First-principles data

r2SCAN meta-GGA gives MgTaN2 (R-3m) a spin polarisation of the current, negative for the minority spin of 0.00 %, a lowest plasma frequency of any direction of 2.87 eV, a highest plasma frequency of any direction of 6.63 eV, a resistivity times mean free path of 11.1 10⁻¹⁶ Ω m², a resistivity times mean free path, along the best axis of 8.2 10⁻¹⁶ Ω m² and a resistivity times mean free path, along the worst axis of 41.3 10⁻¹⁶ Ω m². r2SCAN meta-GGA gives rock-salt VN a spin polarisation of the current, negative for the minority spin of 0.00 %, a lowest plasma frequency of any direction of 5.29 eV, a highest plasma frequency of any direction of 5.29 eV, a resistivity times mean free path of 6.5 10⁻¹⁶ Ω m², a resistivity times mean free path, along the best axis of 6.5 10⁻¹⁶ Ω m² and a resistivity times mean free path, along the worst axis of 6.5 10⁻¹⁶ Ω m². r²SCAN+rVV10 gives Y2TeI2 (R-3m, rhombohedral) a spin polarisation of the current, negative for the minority spin of 0.00 %, a root-mean-square Fermi velocity of 5.07 10⁵ m/s, a lowest plasma frequency of any direction of 0.41 eV, a resistivity times mean free path of 29.6 10⁻¹⁶ Ω m², a resistivity times mean free path, along the best axis of 19.9 10⁻¹⁶ Ω m² and a plasma frequency along a of 3.80 eV. r2SCAN meta-GGA gives ScAl2Ge2 (P-3m1) a spin polarisation of the current, negative for the minority spin of 0.00 %, a lowest plasma frequency of any direction of 1.49 eV, a highest plasma frequency of any direction of 5.42 eV, a resistivity times mean free path of 17.0 10⁻¹⁶ Ω m², a resistivity times mean free path, along the best axis of 11.9 10⁻¹⁶ Ω m² and a resistivity times mean free path, along the worst axis of 111.1 10⁻¹⁶ Ω m².